crystal & symmetry & system & theory & result & experiment \\
\hline
ReMoS2Se2 & P-6m2 & - & GGA-PBE & magnetic moment 0.07 μ_B/atom & - \\
IrAl3 & P-6m2 & - & GGA-PBEsol & density of states within about 0.2 eV of the Fermi energy 0.420 states/eV per atom; modulus of rigidity (Hill average) 35.09 GPa; modulus of elasticity (Hill average) 96.02 GPa; total energy with respect to the Pmm2 structure 154.6 meV/atom; VRH Poisson's ratio 0.368; longitudinal sound speed in the polycrystalline material 4.747 km/s & - \\
tetragonal O$_{3}$RuSr & I4/mcm, tetragonal & - & RPBE & density of states within about 0.2 eV of the Fermi energy 0.425 states/eV per atom; spin polarization near the Fermi level -37.90 %; maximum site-projected spin moment 1.309 Bohr magnetons & O3RuSr (perovskite, Pnma): ordered moment 1.4 μB (for Ru, neutron diffraction) \\
ordered Mg$_{0.4}$Zn$_{0.6}$O & Cm, monoclinic & -1.5% (001) biaxial strain, out-of-plane dimension fixed & rigid-ion Morse (force field) & E(ε) − E(0) 5.211 meV/atom; average in-plane stress (tensile positive) -4.868 GPa & - \\